Calculated properties

Formula  Space group  System  Functional  Result
CaAl2Si2-type BaMg2As2  P-3m1  (11-20) surface, 11.2 Å film  HSE06  average nearest-neighbour interatomic distance 2.771 Å; slab thickness between the outermost nuclei 9.035 Å; minimum atomic pair distance r_min 2.601 Å
HfZrTi2S8  -  Sn substituting for Ti in a sheet, 1 in 6  HISS  IP 7.26 eV